DFT results

r2SCAN+U run on SrLaTi2O6 [Pc, #7] finished: b-axis electron effective mass = 0.78 m_e, effective electron mass at 10° to the a direction = 0.92 m_e, electron effective mass at 10° from the normal to the ab plane = 2.2 m_e
r2SCAN+rVV10 run on Ca2Bi10O17 [Cm] finished: effective electron mass at 2° to the a direction = 0.43 m_e, electron effective mass at 2° from the normal to the ab plane = 1.4 m_e, b-axis electron effective mass = 1.5 m_e
r2SCAN+rVV10 run on C6H15AgF6N3P [P-1] finished: convex hull distance ΔE_hull = 100 meV/atom, cohesive energy = 4.18 eV atom⁻¹, density ρ = 2.34 g/cm^3
r2SCAN run on Y2PdAgGa4 [Amm2] finished: ε′(633 nm) = -0.31, imaginary dielectric function ε_2(633 nm) = 19
r2SCAN+U run on SrLaCoFeO6 [Cm] finished: NN Co–O separation = 1.91 angstrom, NN Fe–O separation = 1.95 angstrom, NN La–O separation = 2.48 angstrom, NN Sr–O separation = 2.53 angstrom
r2SCAN run on K2Mg2Nb4O13 [C2/m] finished: conduction-band effective mass = 2.60 m_e
r2SCAN + spin-orbit coupling run on Ra2SnO4 [I4/mmm] finished: energy separation of the spin-split valence bands = 0.00 meV, VB spin-splitting coefficient α = 0.00 eV Å, conduction-band spin splitting = 0.00 meV, linear spin-splitting coefficient of the conduction band = 0.00 eV Å
r2SCAN run on Ba2Pd6BP [R-3m] finished: ρλ product along the least favorable axis = 41.5 ×10⁻¹⁶ Ω m²
r2SCAN run on ScPdSi2 [Cmcm] (remark: metallic, and in good metals electrons carry most of the heat) finished: ratio of bulk modulus to shear modulus = 2.24, longitudinal wave velocity = 6.33 km s⁻¹, S-wave velocity V_S = 3.35 km s⁻¹, mean sound speed = 3.74 km s⁻¹, Debye temperature θ_D = 438 K, κ_L,min = 1.1 W/(m K)
r2SCAN+rVV10 run on Ba3Ge4As6 [P21/m, #11] finished: mean atomic volume = 27.3 Å^3/atom
r2SCAN run on Hf2VFe3 [R-3m, #166] finished: Hf magnetic moment = -0.34 Bohr magnetons, V magnetic moment = -1.18 Bohr magnetons, Fe magnetic moment = 2.30 Bohr magnetons
r2SCAN+U run on Ba2Ti2O5 [Pmmm, #47] finished: plasma frequency = 2.21 eV, rms Fermi velocity ⟨v_F²⟩^(1/2) = 4.45 ×10⁵ m/s, resistivity–mean free path product (ρλ) = 49.5 ×10⁻¹⁶ Ω m², min. plasma freq. = 1.08 eV, largest principal value of ω_p = 3.15 eV, ρλ product along the best axis = 29.8 ×10⁻¹⁶ Ω m²
r2SCAN shifted to the HSE06 gap run on Mg3V2O8 [R-3m, #166] finished: ordinary refractive index at 589 nm = 2.06, index of refraction for c-polarized light (589 nm) = 1.96
r2SCAN+rVV10 shifted to the HSE06 gap run on orthorhombic Sb2Se3 [Pnma] finished: long-wavelength refractive index = 3.30, high-frequency dielectric constant ε_∞ = 10.9, index of refraction n for 589 nm light = 3.89, optical anisotropy Δn in the long-wavelength limit = 0.245, optical birefringence at 589 nm = 0.754, direct absorption onset at α = 1 μm⁻¹ = 1.29 eV [measured: refractive index 5.132 (at 633 nm, crystalline state, ellipsometry), electronic permittivity 13.7 (in the basal plane)]
r2SCAN shifted to the HSE06 gap run on CsKMgH4 [Cmcm] finished: long-wavelength refractive index = 1.76, high-frequency dielectric constant ε_∞ = 3.09, index of refraction n for 589 nm light = 1.81, optical anisotropy Δn in the long-wavelength limit = 0.006, optical birefringence at 589 nm = 0.007, ν_d = 21
r2SCAN run on Ga2Al2Sb2O9 [Pbam, #55] finished: ratio of bulk modulus to shear modulus = 1.72, longitudinal wave velocity = 6.34 km s⁻¹, S-wave velocity V_S = 3.63 km s⁻¹, mean sound speed = 4.03 km s⁻¹, Debye temperature θ_D = 522 K, κ_L,min = 1.4 W/(m K)